Calculated properties

| formula | space group | functional | result |
|---|---|---|---|
| BaSr2CaAu | P4/mmm | DFT-r2SCAN | mean Ba Bader volume 54.6 Å3; mean Sr Bader volume 33.2 Å3; mean Ca Bader volume 38.3 Å3; mean Au Bader volume 67.2 Å3 |
| Sc4RuRh3 | Pmmm | DFT-r2SCAN | reflectivity at 450 nm 34 %; reflectivity at 550 nm 41 %; reflectivity at 633 nm 57 %; reflectivity at 650 nm 59 % |
| orthorhombic ZrW₁₄Mo | Cmmm, orthorhombic | DFT-r2SCAN | enthalpy of formation 0.02 eV/atom |
| monoclinic Hf₂CuGa₃ | Cm, monoclinic | DFT-r2SCAN | density of states at the Fermi energy 0.33 per eV per atom |